{"compound": "HfNb2C3", "space_group": "C2/m", "method": "SevenNet-l3i5 (machine-learned potential)", "lowest optical phonon at the zone centre (negative if imaginary) [cm⁻¹]": 95.48}
{"compound": "ordered AlP0.6Sb0.4", "space_group": "R3m", "method": "MACE-MPA-0 (machine-learned potential)", "lowest optical phonon at the zone centre (negative if imaginary) [cm⁻¹]": 46.35}
{"compound": "hcp nickel", "method": "PBEsol", "lowest optical phonon at the zone centre (negative if imaginary) [cm⁻¹]": 141.4}
{"compound": "FeGa2Te4", "space_group": "P-42m", "method": "SevenNet-0 (machine-learned potential)", "remark": "not the ground state", "lowest optical phonon at the zone centre (negative if imaginary) [cm⁻¹]": 46.66}
{"compound": "ordered Si0.5Ge0.25Sn0.25", "space_group": "P-4m2", "system": "biaxially strained by -2% in the (001) plane", "method": "PBEsol", "lowest optical phonon at the zone centre (negative if imaginary) [cm⁻¹]": 66.27}
{"compound": "W3TaGeSi7", "space_group": "Imm2", "method": "SevenNet-0 (machine-learned potential)", "lowest optical phonon at the zone centre (negative if imaginary) [cm⁻¹]": 74.83}
{"compound": "Al2CTe", "space_group": "R3m", "system": "+3% shear deformation between [1-100] and [0001]", "method": "rev-vdW-DF2", "lowest optical phonon at the zone centre (negative if imaginary) [cm⁻¹]": 109.6}
{"compound": "NbTiSiGe", "space_group": "Pmmm", "method": "PBEsol", "lowest optical phonon at the zone centre (negative if imaginary) [cm⁻¹]": -30.73}
{"compound": "NbVN2", "space_group": "Pmm2", "method": "PET-OMat-S (machine-learned potential)", "lowest optical phonon at the zone centre (negative if imaginary) [cm⁻¹]": 264.3}
{"compound": "ordered Mg0.25Zn0.75O", "space_group": "P3m1", "method": "PBE", "lowest optical phonon at the zone centre (negative if imaginary) [cm⁻¹]": 73.20}
{"compound": "double perovskite BYNO", "system": "biaxially strained by -1.5% in the (110) plane", "method": "PBE", "lowest optical phonon at the zone centre (negative if imaginary) [cm⁻¹]": -104.6, "mean electronic relative permittivity": 4.806, "long-wavelength refractive index (mean over directions)": 2.192}
{"compound": "zinc(II) selenide (ZnSe)", "space_group": "P63mc", "system": "same cell size and shape as ZnS", "method": "MACE-MPA-0+D3(BJ) (machine-learned potential)", "lowest optical phonon at the zone centre (negative if imaginary) [cm⁻¹]": 27.66}
{"compound": "SbNbO4", "space_group": "Cmmm", "method": "r²SCAN", "lowest optical phonon at the zone centre (negative if imaginary) [cm⁻¹]": -271.9}
{"compound": "ordered Al0.5Ga0.5N", "space_group": "P3m1", "method": "PET-OMat-S (machine-learned potential)", "lowest optical phonon at the zone centre (negative if imaginary) [cm⁻¹]": 183.9}
{"compound": "InBPSb", "space_group": "R3m", "method": "PBEsol+D3(BJ)", "lowest optical phonon at the zone centre (negative if imaginary) [cm⁻¹]": 62.87}
{"compound": "GaScSi2O7", "space_group": "C2", "method": "SevenNet-l3i5 (machine-learned potential)", "lowest optical phonon at the zone centre (negative if imaginary) [cm⁻¹]": 141.7}